First-principles data

| Compound | Symmetry | Case | Method | Remark | Result |
|---|---|---|---|---|---|
| MgAg2Al2 | C2/m | under biaxial strain of +1.2% in the (001) plane | LDA | doubtful | strain energy per atom 1.361 meV/atom |
| AlBN2 | P-4m2 | -1.5% [100] uniaxial strain | rVV10 | - | strain energy per atom 3.185 meV/atom; uniaxial stress (tension positive) -7.962 GPa |
| 4H-ZnS | - | under +4.5% shear between [1-100] and [11-20] | Stillinger-Weber (force field) | - | strain energy per atom 3.017 meV/atom; tangential stress 1.194 GPa |
| Sc3NiCu2 | Cmmm | under biaxial strain of -1.5% in the (001) plane | PET-OMat-S (machine-learned potential) | - | strain energy per atom 2.504 meV/atom; mean in-plane stress σ∥ (positive = tensile) -1.586 GPa |
| Ba4P2O | Cmce | under biaxial strain of +1% in the (001) plane | optB88-vdW | - | strain energy per atom 1.186 meV/atom; mean in-plane stress σ∥ (positive = tensile) 0.581 GPa |
| B2 PdAl | Pm-3m | +1.12% shear strain between [110] and [001] | MEAM (force field) | - | strain energy per atom 0.341 meV/atom; tangential stress 0.738 GPa |
| CsK2ScP2O8 | P-3m1 | +2.4% [11-20] uniaxial strain | r2SCAN | - | strain energy per atom 3.483 meV/atom; uniaxial stress (tension positive) 3.165 GPa |
| ordered In0.8Ga0.2P | I-4 | -3% [100] uniaxial strain | MACE-MPA-0 (machine-learned potential) | - | strain energy per atom 4.604 meV/atom; uniaxial stress (tension positive) -1.917 GPa |
| Sn3Pb3S2Se4 | C2 | under biaxial strain of -1% in the (010) plane | r2SCAN | - | strain energy per atom 1.702 meV/atom; mean in-plane stress σ∥ (positive = tensile) -0.972 GPa |
| ilmenite CdSnO3 | R-3 | +1.5% uniaxial strain along [11-20], other dimensions held | LDA | - | strain energy per atom 2.478 meV/atom; uniaxial stress (tension positive) 4.089 GPa |
| ordered In0.2Al0.8P0.2As0.8 | R3m | -1.5% [0001] uniaxial strain | GFN1-xTB (tight binding) | - | strain energy per atom 1.377 meV/atom; uniaxial stress (tension positive) -1.319 GPa |
| Ga2Se2S | Cm | -1.5% biaxial strain in the (100) plane | rVV10 | - | strain energy per atom 3.880 meV/atom; mean in-plane stress σ∥ (positive = tensile) -1.825 GPa |